Computed values

| compound | symmetry | system | functional | result | experiment |
|---|---|---|---|---|---|
| sillenite-type bismuth silicon oxide | - | structure relaxed at the r²SCAN level | r2SCANh | calculated lowest direct bandgap 3.89 eV | - |
| sphalerite zinc(II) selenide | - | - | optB86b-vdW | K0 61 GPa | bulk modulus 62.4 GPa (zincblende) |
| AlB2-type chromium diboride | - | - | r2SCAN+rVV10 | formation enthalpy -0.36 eV/atom | formation enthalpy -125.5 kJ/mol (hexagonal, 298 K) |
| BiMnO3 | C2/c | - | r2SCAN+U | spin contribution to the Mn magnetic moment 3.42 μ_B | BiMnO3 (monoclinic perovskite, C2): ordered moment 3.2 μB (for Mn, 20 K, neutron powder diffraction) |
| calcite calcium carbonate | - | - | BLYP | static dielectric constant κ 8.1 | static permittivity 8 (calcite, 300 K) |
| zinc-blende AlP | F-43m | - | HSE06+D3 | C33 143 GPa; C44 67.4 GPa; C66 67.4 GPa | - |
| orthorhombic tin(II) sulfide | Pnma | - | PBE+D3 | static dielectric constant κ 42.3 | static permittivity 32 (orthorhombic, distorted NaCl) |
| tetragonal CsPb2Br5 | I4/mcm | - | PBEsol, at 300 K with vibrations, on the crystal relaxed again in that | average volume per atom 35.1 Å³ per atom | - |